Simulation summary

crystalline InBr3, layered C2/m structure, 2 f.u. per primitive cell by r²SCAN-D4//rev-vdW-DF2 (remark: the same calculation in rev-vdW-DF2 missed its lab check on differences between like compounds; melting and decomposition are ignored; the volume may be wrong, to judge by measurements) -> log10 vapour pressure (Pa) at 25 °C -8.6, log10 vapour pressure (Pa) at 200 °C 0.5, log10 vapour pressure (Pa) at 250 °C 2.1, log10 vapour pressure (Pa) at 300 °C 3.4, temperature at which the vapour pressure of the solid reaches 1 Torr 524 K
aqueous etching reaction in which HF acts with H3PO4 to split the Si–N bond of Si(NH2)2(OH)-NHSiH3 (a model cluster for Si3N4), associative mechanism, 3 additional explicit waters, preformed etchant complex at 1 mol/L by LC-ωPBE-D3(BJ)/SMD//B3LYP-D4 (remark: this method missed its lab check; the vibrations don't confirm a saddle) -> ΔG_TS1 relative to the sum of the isolated reactants (Si–F bond making, T = 25 °C) 10.8 kJ/mol
Co(0001) with an adatom, reaction Co* + 2 HCl(g) + 2 CO(g) → CoCl2(CO)2(g) + H2(g) at the added Co atom (originally bonded to 3 Co), 1.31 nm² supercell by RPBE//r²SCAN+rVV10 (remark: not checked against measurements; another spin state is close in energy) -> overall ΔE per removed atom -1.60 eV
a free-standing (100) film of 6 cation layers cut from θ (C2/m) Al2O3, indexed on a 11.8 × 2.9 × 5.6 Å cell, in-plane lattice relaxed, with areas as cut, bare by r²SCAN+rVV10 (remark: not checked against measurements; the k-mesh can miss a band edge) -> electron affinity from the bulk CBM, averaged over both surfaces 1.48 eV
dissociative electron attachment to gas-phase WF4(OH) producing WF4⁻ and OH by ωB97M-V//ωB97X-D3(BJ) (remark: not checked against measurements) -> 0 K thermochemical threshold energy 1.86 eV
OH-terminated amorphous HfO2 (6.7 OH nm⁻²), reaction O-H* + HfI4 → O-HfI3* + HI at a full inhibitor layer of butanethiol (bound by BuSH + OH* → C4H9S* + H2O; 3.3 per nm²), less one molecule per cell,, 10 Pa gas pressure, 1.19 nm² cell by transition-state theory on rev-vdW-DF2//r²SCAN+rVV10 (remark: not checked against measurements; one patch of a glass that a learned potential made; the separated products may be too high; with estimated vibrations) -> Ea for desorption of the gaseous product (Arrhenius, 250 °C) 0.37 eV, lg(k_des/s⁻¹) for gaseous product desorption, T = 250 °C 12.0
the gas-phase reaction Al(CH3CH(CH3)O)(CH3)2 + cyclo[OSiH2OSiH2] → Al(OSiH2OSiH2CH3)(CH3CH(CH3)O)(CH3), second reactant: a molecular model of a siloxane ring of two Si; surface modeled: silica by ωB97M-V//ωB97X-D3(BJ) (remark: not checked against measurements) -> activation enthalpy at 298 K relative to the separated reactants on the singlet surface -51.7 kJ/mol
RuH2(PF3)4 adsorbed on the Ru (0001) facet by optB88-vdW//rev-vdW-DF2 (remark: the same calculation in rev-vdW-DF2 missed its lab check on binding energies; an adsorbed state has a lower form, perhaps behind a barrier; some starts fell apart, so it may be short-lived) -> free energy of adsorption with harmonic vibrational contributions at 200 °C and 10 Pa 0.53 eV, free energy of adsorption with harmonic vibrational contributions at 300 °C and 10 Pa 0.81 eV, free energy of adsorption with harmonic vibrational contributions at 400 °C and 10 Pa 1.10 eV
neutral hydrolysis of the Si–O bond in Si(OH)3-OPO(OH)2 (a cluster model of phosphosilicate glass) in aqueous solution, 3 additional explicit water molecules, pure water, associative mechanism by LC-ωPBE-D3(BJ)/SMD//B3LYP-D4 (remark: this method missed its lab check) -> reactant-complex free energy at 25 °C, referenced to the free reactants -19.1 kJ/mol, ΔG for forming the first intermediate, an adduct, from the separate reactants at 25 °C 14.6 kJ/mol, relative free energy of the second transition structure (H transfer) at 25 °C, with the sum of the isolated reactants set to zero 25.3 kJ/mol, G(INT2, adduct) − G(separated reactants) at 25 °C 15.9 kJ/mol, Gibbs free energy change from the isolated reactants to transition state 3 (silicon–oxygen bond scission) at 25 °C 19.2 kJ/mol, ΔG of the product complex vs. separated reactants (25 °C) -15.9 kJ/mol
gaseous Hf(SiMe3)(OMe)3, name: trimethoxo(trimethylsilyl)hafnium by B2GP-PLYP-D3(BJ)//ωB97X-D3(BJ) (remark: not checked against measurements; the ion is at best metastable; a dipole-bound anion wouldn't show in this basis) -> adiabatic electron affinity -0.46 eV
interstitial hydrogen in amorphous indium gallium oxide (In:Ga = 1:5), site mean by DD-PBE0 (remark: a learned potential made the glass; not checked against measurements; a larger cell would probably lower r2SCAN's barrier at some sites) -> lowest saddle-point energy relative to the metal-bound H state for a single hop to a hydroxyl, q = -1 1.31 eV
WC in P-6m2, Ag on W's site by optB86b-vdW on r²SCAN geometries (remark: not checked against measurements) -> Ag impurity formation energy, referenced to bulk Ag and bulk W 5.67 eV